DFT results

When the Zn_Pd defect in L12 Cu3Pd (1/8 substitution) is calculated with WC (remark: doubtful: it includes the strain energy of another functional's geometry), the energy of substitution is -0.17 eV.